r2SCAN gives interstitial H near the interface of SiO2 with the ±c faces of 4H-SiC (4.7 Å into the 4H-SiC from interface 2, the C face, (000-1), of 4H-SiC against SiO2, bonded to 1 C + 1 Si at charge +1, bonded to 3 Si at charge -1) (remark: one site in one model; the same calculation in HSE06 missed its lab check) a defect effective U parameter centered on charge state 0 of -0.92 eV. ωB97M-V/SMD//B3LYP-D4 gives aqueous Ge-O scission with HF2⁻ as the etching species (GeCl(OH)2-OGeH3 cluster for GeO2) (3 added explicit waters, c(etchant) = 1 mol/L, along the associative path) (remark: this method missed its lab check) a free energy of the pre-reaction complex with respect to the isolated reactants at 25 °C of 9.5 kJ mol⁻¹, a Gibbs free energy change at 25 °C from the separated reactants to transition state 1 (Ge-F bond-forming step) of 22.2 kJ mol⁻¹, a relative free energy ΔG of the adduct IM1 at 25 °C (separated reactants taken as zero) of -3.7 kJ mol⁻¹, a Gibbs free energy of the second transition state (H transfer) relative to the separated reactants at 25 °C of 15.1 kJ mol⁻¹, a ΔG of the second intermediate vs. separated reactants (adduct, 25 °C) of 14.8 kJ mol⁻¹ and a TS3 free energy vs. free reactants (Ge-O bond rupture, 25 °C) of 26.4 kJ mol⁻¹. rev-vdW-DF2 gives the band of the scissor of CH2 bonded to C and Si (one mode per cell) at the reacting site after the step Si-H* + Si(nPr)Cl3 → Si-Si(nPr)Cl2* + HCl on Si(100)-(2×1), with one H on each dimer atom (1.2 nm² cell) (remark: the product may have lower forms) a harm. freq. of 1381 cm^-1. r2SCAN+rVV10 predicts that w-Al0.67Sc0.33N:(Mg,O) with Mg substituting 8.33% of cations and O substituting 8.33% of anions (zero external stress, single Al28Sc16Mg4N44O4 SQS cell, concerted ferroelectric switching via layered hexagonal geometry) (remark: this method missed its lab check; real films switch at far lower fields) has an E_c (intrinsic, max. path slope, forward) of 10.3 MV/cm and a backward-switching intrinsic E_c, from the steepest gradient of the energy–polarization path of 10.5 MV/cm. HSE06 on r2SCAN geometries predicts that an O atom (bonded to 3 Ga; 3.63 Å from the defect) at an O vacancy (charge 0; the missing O was bonded to 3 Ga; nearest metals Ga at 1.7 Å, Ga at 1.9 Å, Ga at 3.1 Å, Ga at 3.2 Å and Ga at 3.7 Å) in amorphous-phase Ga2O3 (remark: such values missed their lab check; a learned potential made the glass; includes a lasting rearrangement of the glass) has a ¹⁷O C_Q of 6.15 MHz. PBEsol gives interstitial N at the coincidence interface of tetragonal MoSi2(110) with β-Si3N4(0001) (1 solute per 0.53 nm², 3:1 surface unit cell match, twist angle 29.9°, Si3N4 strain 3.1% and 2.8%) (remark: the same calculation in r2SCAN missed its lab check; an idealized interface, with no sites tried inside the Si3N4; the fracture surfaces are metastable; includes a transfer of charge that parted faces wouldn't have) a Δ(2γ_int) per solute atom in the Rice-Wang model, solute on the Si3N4 fracture surface (negative = embrittling) of 0.96 eV. r2SCAN predicts that the H_i–B_Si complex in 4H-silicon carbide (4H polytype, charge 0, C3v symmetry, local vibrational mode: the 3rd highest of 3, a bend or wag of H across its bond to C, 2-fold degenerate, in a phonon gap) has a fractional contribution of the defect's hydrogen atom to the kinetic energy of the mode of 0.41, a mode kinetic energy fraction on the top contributor of 3 nearby Si atoms of 0.06, a mode kinetic energy fraction on the 2nd-largest contributor of 3 nearby Si atoms of 0.05, a largest single-atom fractional contribution to the mode kinetic energy among the 3 C neighbors 1.65 Å away from the B of the defect of 0.04, a squared amplitude of the normalized mass-weighted eigenvector on a C atom 1.65 Å from the defect B, 2nd largest of 3 such values of 0.04 and a kinetic energy fraction of the mode localised on the 3rd largest contributor of the 3 C neighbours at 1.65 Å from the defect B of 0.04. LDA gives P21/c Hf0.5Zr0.5O2 with 6.25% of the cations replaced by Sc, charge-balanced by O vacancies at 1.56% site concentration (epitaxially strained to the (001) plane of the polar phase at -3% biaxial strain, in its own lowest-energy orientation, single Hf15Zr15Sc2O63 SQS) (remark: not checked against measurements) an energy referenced to the polar Pca21 film of -29.9 meV per formula unit. RPBE on rescaled rev-vdW-DF2 geometries gives Sn in place of one Si atom 3.8 Å below the Co/Si-terminated CoSi2(110) surface (remark: the same calculation in rev-vdW-DF2 missed its lab check on pure metals) an energy to substitute tin for silicon, with solid α-tin and solid silicon as reservoirs of 1.71 eV. r2SCAN+rVV10//rev-vdW-DF2 predicts that rock salt niobium carbide (Fm-3m) (remark: not checked against measurements) has a formation free energy at 200 °C including harmonic vibrational contributions of -0.685 eV per atom, a formation free energy at 300 °C including harmonic vibrational contributions of -0.684 eV per atom and a formation free energy at 400 °C including harmonic vibrational contributions of -0.684 eV per atom. r2SCAN predicts that a freestanding 0.67 nm (010) film of NiSi (nickel monosilicide) (Pnma) (4-atomic-layer slab, ordered F adsorption on the top side at a coverage of 3.5 × 10¹⁴ atoms/cm², conduction along [001] at 300 K) (remark: not checked against measurements) has a width-normalized ballistic conductance at ΔE_F = -0.2 eV of 2.99 G₀/nm, a width-normalized ballistic conductance at ΔE_F = -0.1 eV of 2.80 G₀/nm, a width-normalized ballistic conductance at ΔE_F = +0.1 eV of 3.17 G₀/nm and a width-normalized ballistic conductance at ΔE_F = +0.2 eV of 3.74 G₀/nm. r2SCAN+rVV10 with spin–orbit coupling predicts that Se adsorbed on free-standing single-layer 2H-WSe2 (remark: such values missed their lab check) has a charge-state transition level (1-/0) referenced to the VBM of 1.71 eV, a charge-state transition level (1-/0) under the CBM of -0.29 eV and a Fermi-level position of the 0/-1 charge-state transition, with the vacuum level as zero of -3.38 eV. HISS predicts that V_O near the SiO2/Si3N4 interface (at a depth of 2.6 Å in amorphous SiO2 from interface 2, 2-fold coordinated by Si, E_F = E_VBM of a-Si3N4, relative to molecular O2) (remark: one site in one model; not converged with the cell's size; not checked against measurements) has a ΔH_f (q = +2) of 2.79 eV. ωB97M-V/SMD//B3LYP-D4 predicts that aqueous-phase Si–N bond cleavage by H2O in the silicon nitride model cluster Si(OH)3-NH2 (microsolvated by 3 additional waters, in pure water, associative channel) (remark: this method missed its lab check) has a free energy of the pre-reaction complex with respect to the isolated reactants at 25 °C of 9.2 kJ mol⁻¹, a ΔG‡(TS1) relative to separated reactants (Si–O formation + 2 H transfers, 25 °C) of 53.9 kJ mol⁻¹, a ΔG_IM relative to the sum of the isolated reactants (adduct intermediate, T = 25 °C) of -8.4 kJ mol⁻¹, a G(TS2) − G(separated reactants) for the Si–N bond-breaking step at 25 °C of 4.2 kJ mol⁻¹ and a relative Gibbs energy of the post-reaction complex (25 °C, separated reactants as zero) of -39.6 kJ mol⁻¹. rev-vdW-DF2//r2SCAN+rVV10 predicts that the etch step *Ni + *OH + HCl(g) → *Ni-Cl + H2O(g) (HCl turning OH into H2O; once the site has reacted with 1 HCl) on NiO (100) surface, no adsorbates (1.38 nm^2 surface supercell) (remark: not checked against measurements; no Hubbard U) has an adsorption energy of the reactant in the initial state, negative when bound of -0.47 eV, a reaction energy from the separated reactants to the separated products of -0.31 eV, a reaction energy before product desorption, relative to the separated reactants of -0.24 eV and a product desorption energy of -0.06 eV. rev-vdW-DF2 gives the IrCl(CO)2* → IrCl(CO)* + CO* step on the Si-terminated IrSi(011) surface, indexed with b < a < c a r(Ir···C) of the scissile bond in the transition structure of 2.88 Å, a transition-state imaginary-mode wavenumber with immobile slab atoms, sign dropped of 113 cm^-1, a net Bader charge of the adsorbate at the transition state of -1.11 e and a ZPE(TS) − ZPE(reactant state) of -0.01 eV. RPBE on rescaled rev-vdW-DF2 geometries predicts that one bromine atom incorporated on the aluminum sublattice of NiAl at 4.2 Å below the Al/Ni-terminated (110) face (remark: the same calculation in rev-vdW-DF2 missed its lab check on pure metals) has a substitution energy of Br for Al (Br referenced to gas-phase HBr minus ½ H2, Al to solid Al) of 4.77 eV. harmonic transition-state theory on optB88-vdW//rev-vdW-DF2 gives the reaction C2H4* → 2 CH2* on N-terminated ε-TaN(10-11) (remark: the same calculation in rev-vdW-DF2 missed its lab check on barriers) a 200 °C forward rate constant, log10(k/s⁻¹) of -2.6, a 300 °C forward rate constant, log10(k/s⁻¹) of 0.1, a 400 °C forward rate constant, log10(k/s⁻¹) of 2.1, a common logarithm of the rate constant of the back reaction in s⁻¹ per site, at 300 °C and unit coverages of -3.5 and a log10 of the reactive sticking probability at 300 °C of 0.0. ωB97M-V//r2SCAN+rVV10 predicts that atomic F adsorbed on fluorinated rutile SnO2(110), with 4.7 terminal F and 4.7 bridging F per nm² (surface coverage 0.78 /nm²) (remark: not checked against measurements; depends on the slab's thickness) has an adsorption energy, defined as E(adsorbate/surface) − E(surface) − E(free adsorbate) of -0.11 eV and a ΔE_ads relative to ½ F2(g) of 0.70 eV. r2SCAN+rVV10 gives the reaction MoCl5 → MoCl4* + Cl* at a full inhibitor layer of methanesulfonic acid (bound by MeSO3H → CH3SO3* + ½ H2; 6.1 per nm²) on bare tungsten(110) (simulation cell cross-section 1.48 nm²) (remark: not checked against measurements; from a constrained structure, not a true saddle; the adsorbed precursor is ionized, so this holds only at about one per cell) an E_TS − E_IS, with the adsorbed state as initial state (IS) of 4.51 eV. CCSD(T)//ωB97X-D3(BJ) gives the SiF2 + Cl⁻ channel of DEA to gaseous SiF2Cl (remark: not checked against measurements) a reaction threshold energy from thermochemistry at 0 K of -0.94 eV. r2SCAN-D4//ωB97X-D3(BJ) gives the gas-phase dissociation CFI3 → CFI2 + I (remark: not checked against measurements) a D_0 of 1.62 eV. ωB97X-D3(BJ) predicts that gaseous V(OiPr)3⁻ (quartet, anion of: triisopropoxovanadium) has a distance from central V to ligand O of 1.915 Å, a smallest O–V–O bond angle of 119 ° and a max. bond angle O-V-O of 120 °. r2SCAN gives an O atom (bonded to 2 Ga and 1 Zn; 2.93 Å from the defect) at an O vacancy (charge 0; the missing O was bonded to 2 Ga and 1 Zn; nearest metals Ga at 1.6 Å, Ga at 1.6 Å, Zn at 2.4 Å, Zn at 3.2 Å and Zn at 3.6 Å) in a-In–Ga–Zn–O with cation ratio In:Ga:Zn = 1:1:2 (remark: such values missed their lab check; a learned potential made the glass) a ¹⁷O C_Q of 4.58 MHz and an asymmetry parameter of the nuclear quadrupole interaction of 0.64. scalar-relativistic Hartree-Fock predicts that a two-atom system of uncharged Mn and Ir in free space (lowest-energy electronic solution found, vs. two non-interacting atoms) (remark: not checked against measurements; lacks spin-orbit coupling, which matters here) has an interatomic potential energy U(r) at r = 1.6 Å of 11.95 eV, an interatomic potential energy U(r) at r = 1.8 Å of 5.667 eV and an interatomic potential energy U(r) at r = 2 Å of 2.281 eV. CCSD(T)//PBE0-D3(BJ) gives the gas-phase reaction CH3CN → CH2CN + H a ΔH_298K of reaction of 402.6 kJ mol⁻¹. PBE0-D3(BJ)//ωB97X-D3(BJ) gives the reaction GaCl(NH3)(g) + e⁻ → GaCl⁻(g) + NH3⁺(g) + e⁻ (remark: not checked against measurements) a reaction threshold energy from thermochemistry at 0 K of 10.16 eV. PBEsol ΔSCF on r2SCAN geometries gives C_Al in alpha-alumina (charge +1, atom: O with 1 C at 1.30 Å and 1 Al at 2.01 Å, 1.3 Å from the defect) (remark: such values missed their lab check) an O 1s core-electron binding energy shift (ΔCEBE) relative to the pristine lattice of 2.70 eV. ωB97M-V/C-PCM//B3LYP-D4 predicts that the cleavage of the Si–Cl bond in Si(SiH3)3–Cl (a cluster model of halogen-etched silicon) by H3PO4 in aqueous solution (3 added explicit waters, c(etchant) = 1 mol/L, along the associative path) (remark: this method missed its lab check) has a free energy of the pre-reaction complex with respect to the isolated reactants at 25 °C of 23.5 kJ mol⁻¹, a Gibbs free energy change at 25 °C from the separated reactants to transition state 1 (Si-O bond-forming step) of 24.5 kJ mol⁻¹, a ΔG_IM relative to the sum of the isolated reactants (adduct intermediate, T = 25 °C) of 11.9 kJ mol⁻¹ and a relative Gibbs energy of the post-reaction complex (25 °C, separated reactants as zero) of 24.1 kJ mol⁻¹. r2SCAN-D4//ωB97X-D3(BJ) gives the gas-phase dissociative ionization e⁻ + SnCl2(NEt2) → SnCl(NEt2)⁺ + Cl + 2 e⁻ (remark: not checked against measurements) a reaction threshold energy from thermochemistry at 0 K of 9.93 eV. HSE06 on r2SCAN geometries gives an O atom (bonded to 2 In and 1 Ga; 2.78 Å from the defect) at interstitial H (charge -1; as H on metal; nearest metals Zn at 1.8 Å, In at 1.9 Å, In at 2.8 Å, Zn at 3.1 Å and Ga at 3.3 Å) in a-In–Ga–Zn–O with cation ratio In:Ga:Zn = 3:1:2 (remark: such values missed their lab check; a learned potential made the glass; usually not the lowest form at this charge) a ¹⁷O C_Q of 4.95 MHz. HSE06 on r2SCAN geometries gives a Zn atom (bonded to 4 O at 1.95 to 2.05 Å) in amorphous InGaZnO4 (cooled at 270 K/ps) (defect-free, quenched sample 5) (remark: such values missed their lab check; a learned potential made the glass) a QCC C_Q for Zn-67 of 21.2 MHz.